Rb3Bi3Te2SSe3 [Cm] / PET-OMat-S (machine-learned potential) / shear modulus (Hill average): 14.81 GPa / Young's modulus (Hill average): 37.62 GPa / Poisson's ratio (Hill average): 0.270 / longitudinal speed of sound in a polycrystal: 2.897 km/s / transverse speed of sound in a polycrystal: 1.627 km/s / elastic Debye temperature: 165.1 K
Ba3AlO4F [I4/mcm] / DFT-PBEsol (remark: without LO-TO splitting) / top optical phonon: 686 cm-1
SiGe4C [P3m1], at 3 GPa / DFT (LDA) (remark: without LO-TO splitting) / top optical phonon: 667 cm-1
AgSb3O6 [P2/m] / DFT-PBEsol / volume: 14.9 Å³/atom
Mg5S4Te [I-4m2], -2% biaxial strain in the (001) plane / r2SCAN+D3(BJ)-ATM / computed smallest direct gap: 2.451 eV
ZnSnS2 [Pmc21] / rev-vdW-DF2 / density of states within about 0.4 eV of the Fermi level: 0.029 states/eV per atom
KC2S2 [I4/mmm] / r2SCAN+D3(BJ) / lowest optical phonon at the zone centre (negative if imaginary): 57.60 cm⁻¹ / mean electronic relative permittivity: 3.643 / long-wavelength refractive index (mean over directions): 1.909 / birefringence (extraordinary less ordinary index): -0.491
SrPt2Ga3 [P6/mmm] / SevenNet-l3i5 (machine-learned potential) (remark: without LO-TO splitting) / top optical phonon: 218 cm-1
CaMgSF2 [P4mm] / PET-MAD-S 1.6 (machine-learned potential) (remark: without LO-TO splitting) / top optical phonon: 476 cm-1
Cu2Ir [Cmcm] / MACE-MPA-0 (machine-learned potential) / volume: 12.9 Å³/atom
ZrTaMn2 [Cmmm] / DFT-r2SCAN / volume: 15.1 Å³/atom
CaLaNi [Cmcm] / DFT-HSE06 / lowest optical phonon at the zone centre (negative if imaginary): 47.86 cm⁻¹
Li2InAlSe4 [I-4] / r2SCAN+D4 / computed smallest direct gap: 2.773 eV
hcp Al, +2.4% shear strain between [1-100] and [0001] / DFT-PBEsol / density of states within about 0.2 eV of the Fermi level: 0.413 states/eV per atom / mean Fermi velocity: 14.74 10⁵ m/s / energy relative to the unstrained cell: 1.217 meV/atom / shear stress: 0.655 GPa
HfSn3O8 [P-4m2], -1.5% uniaxial strain along [001] / HSE06+BSE / refractive index at 589 nm with excitons: 1.966
MgCdO2 [Pmmn] / DFT (LDA) / energy of formation: -2.10 eV/atom
RbNaPH [P3m1] / DFT-PBEsol / bulk modulus: 17 GPa
Pd5Sn [R32] / r2SCAN+SOC / energy of formation: -0.34 eV/atom
Rb3P [P63/mmc] / DFT-r2SCAN / volume: 40.6 Å³/atom
In5NAs4 [R3m] / BEEF-vdW / energy of formation: -0.02 eV/atom
WInO4 [Cmmm], +3% biaxial strain in the (001) plane, other dimensions held / PET-MAD-S 1.6 (machine-learned potential) / energy relative to the unstrained cell: 32.05 meV/atom / mean in-plane stress, positive in tension: 13.16 GPa
ScAu2Sn [P4/mmm] / DFT-HSE06 (remark: without LO-TO splitting) / top optical phonon: 215 cm-1
Mo3Pt [P2/m] / DFT-HSE06 / computed band gap: 0.00 eV; vs observed: Mo3Pt (phase not stated): band gap 0 eV (a metal, no gap)
CdO [Fm-3m], +1.6% biaxial strain in the (001) plane / PET-OMAD-S (machine-learned potential) / energy relative to the unstrained cell: 3.872 meV/atom / mean in-plane stress, positive in tension: 2.872 GPa